Compound, Symmetry, System, Method, Remark, Result
lanthanum zinc aluminum silicide (La3ZnAl3Si2), P-62m, "(10-10)-oriented surface, thickness t = 6.2 Å", HISS, -, theoretical VBM–CBM gap 0.00 eV
Fe4Al3B2, P4/mmm, "Si substituting for Al (next to 2 Al, 4 B and 8 Fe), 1 in 12", GGA-PBEsol, -, substitutional energy -0.06 eV
SrCuIn3, I4mm, "(100) surface, 4.5 Å film", r2SCAN meta-GGA, -, average DOS within approximately ±0.2 eV of the Fermi level 0.780 states/eV per atom
tetragonal SrRuO3, I4/mcm, "germanium dopant on an oxygen site (6-fold site), site fraction 1/24", r2SCAN meta-GGA, -, lattice constant a 5.536 Å; unit-cell parameter c 8.228 Å; average nearest-neighbor distance at the 2-coordinate dopant site 2.132 Å; volumetric strain based on volume per atom 3.950 %
yttrium copper germanide (Y2CuGe6), Amm2, -, DFT-LDA, -, theoretical VBM–CBM gap 0.00 eV
Au6AgSn, P-6m2, "neutral H interstitial, 24-atom cell, from the pure elements", PET-MAD-S 1.6 (machine-learned potential), -, defect formation energy 0.80 eV
Cs2AgPbCl6, I4/m, "neutral Ag-on-Cl antisite, 40-atom cell, from the pure elements", GGA-PBEsol, doubtful, defect formation energy 1.53 eV
magnesium vanadium oxide (MgV4O8), Pm, -, GGA-PBEsol, "doubtful: the average over energy may be far from the value at the Fermi level itself, and can even change the other way", near-EF spin polarization 90.43 %
TlSe-type InGaSe2, I4/mcm, "neutral indium vacancy, 32-atom cell, μi = μi(pure element)", HSE06 hybrid DFT, doubtful: it includes the strain energy of another functional's geometry, defect formation energy 1.10 eV
Ti2CAs, R-3m, "manganese dopant on a titanium site, site fraction 1/14", PBEsol+DMFT, -, maximum long-time d-shell magnetic moment in the paramagnetic phase 0.658 Bohr magnetons; largest instantaneous d-electron local moment 2.090 Bohr magnetons
intermetallic Ba2Mg6Ga3, P31m, "neutral gallium vacancy, 33-atom cell, μi = μi(pure element)", GGA-PBEsol, -, defect formation energy 0.86 eV
intermetallic Hf2Pd9Bi, P4/mmm, -, TM, -, average DOS within approximately ±0.4 eV of the Fermi level 0.326 states/eV per atom